Calculated properties

1. reaction 5/3 AlH3(N(CH3)3)(g) + WCl5(g) → W(s) + 5/3 AlCl3(g) + 5/3 N(CH3)3(g) + 5/2 H2(g): ωB97M-V with measured sublimation enthalpies (remark: this method missed its lab check) ΔrH(298 K) -5.25 eV
2. reaction CoH(PF3)4(g) + 7/6 (CH3)2NNH2(g) → Co(s) + 4 PF3(g) + HCN(g) + 4/3 CH4(g) + 4/3 NH3(g): ωB97M(2) with measured sublimation enthalpies (remark: the same calculation in ωB97M-V missed its lab check) ΔrH(298 K) 2.81 eV
3. reaction 2 Co(acac)2(g) + 7 Si2Cl6(g) → Co2Si(s) + 13 SiCl2(g) + 6 C2H2(g) + 8 CO(g) + 16 HCl(g), acac: acetylacetonate: ωB97M(2) with measured sublimation enthalpies and rev-vdW-DF2's formation energy of the solid (remark: the same calculation in ωB97M-V missed its lab check) ΔrH(298 K) 51.54 eV
4. reaction Ni(CH2CHCH2)Cp(g) + 5 AlH3(N(CH3)3)(g) → NiAl3(s) + AlH2(CH2CHCH2)(g) + AlCp(g) + 5 N(CH3)3(g) + 13/2 H2(g): ωB97M-V with measured sublimation enthalpies and rev-vdW-DF2's formation energy of the solid (remark: this method missed its lab check) ΔrH(298 K) -0.65 eV
5. 1:3 reaction of gaseous MoBr₄ and SiH₃Cl yielding one formula unit of solid MoSi₂ plus SiBr₄(g), 3 H₂(g) and 3 HCl(g): CCSD(T) with measured sublimation enthalpies and rev-vdW-DF2's formation energy of the solid ΔrH(298 K) -2.87 eV
6. the reaction Pt(CH3)2(cod)(g) + 5/2 chd(g) → Pt(s) + 7/2 C6H6(g) + C2H4(g) + C2H2(g) + 11/2 H2(g), chd: 1,3-cyclohexadiene, cod: 1,5-cyclooctadiene: ωB97M-V with measured sublimation enthalpies (remark: this method missed its lab check) ΔrH(298 K) 1.64 eV
7. reaction 6 Al(N(CH3)2)3(g) + 1/2 [ScCl3]2(g) → Al3Sc(s) + 3 AlCl(g) + 18 CH3NCH2(g) + 9 H2(g): CCSD(T) with measured sublimation enthalpies and rev-vdW-DF2's formation energy of the solid ΔrH(298 K) 29.36 eV
8. reaction 2 Ni(iPr-amd)2(g) + 7 AlI3(g) + 13/2 H2(g) → Ni2Al3(s) + 4 Al(iPr-amd)I2(g) + 13 HI(g), iPr-amd: N,N'-diisopropylacetamidinate: ωB97M-V with measured sublimation enthalpies and rev-vdW-DF2's formation energy of the solid (remark: this method missed its lab check) ΔrH(298 K) -1.62 eV